Simulation summary

a free-standing (110) film of 4 cation layers cut from tetragonal (P42/nmc) Hf0.5Zr0.5O2 (indexed on a 3.6 × 3.6 × 5.2 Å cell, Hf and Zr in alternate planes, bare, held to its symmetry) was studied in r2SCAN+rVV10 (remark: not checked against measurements; keeps its phase only while its symmetry is held), where its surface stress component parallel to the 5.06 Å lattice vector (positive = tensile) equals 4.18 N/m, its in-plane surface stress normal to the 5.06 Å lattice vector (positive = tensile) equals 4.21 N/m and its magnitude of the shear component of the surface stress along the 5.06 Å axis equals 0.02 N/m.